First-principles data

* ordered Rb₀.₅K₀.₅C [Cc]: DFT-r2SCAN (remark: doubtful) directional harmonic mean hole mass ⟨1/m_h*⟩⁻¹ 5.230 m0
* MgPb3S4 [C2/m], +2% biaxial strain in the (001) plane: DFT (LDA) directional harmonic mean hole mass ⟨1/m_h*⟩⁻¹ 0.245 m0
* C₇H₅P [Pc], uniaxial ε_[010] = +1%, ε_⊥ = 0: DFT-r2SCAN (remark: doubtful: the cell may not be fully relaxed) directional harmonic mean hole mass ⟨1/m_h*⟩⁻¹ 3.089 m0
* CdGeIn₂O₅ [P3m1], same cell size and shape as CdGeGa₂O₅: TASK directional harmonic mean hole mass ⟨1/m_h*⟩⁻¹ 1.352 m0
* KNa₂AsO₄ [I4̄2m]: PBEsol+U+D3(BJ) (remark: doubtful) directional harmonic mean hole mass ⟨1/m_h*⟩⁻¹ 4.128 m0
* RbAlAsH [P6₃mc], same cell size and shape as RbAlPH: DFT (LDA) directional harmonic mean hole mass ⟨1/m_h*⟩⁻¹ 0.345 m0
* CaAl₂S₄ [I422], uniaxial strain ε = -0.8% along [100]: DFT-r2SCAN directional harmonic mean hole mass ⟨1/m_h*⟩⁻¹ 1.144 m0, strain energy 0.206 meV atom⁻¹, stress along the uniaxial loading direction (positive for tension) -0.325 GPa
* Cs2MnCl4 [I4/mmm]: DFT-HSE06 (remark: not the ground state) directional harmonic mean hole mass ⟨1/m_h*⟩⁻¹ 0.645 m0, Voigt–Reuss–Hill shear modulus 8.51 GPa, E_VRH 22.10 GPa, C11 34.18 GPa, C12 10.22 GPa, C13 10.89 GPa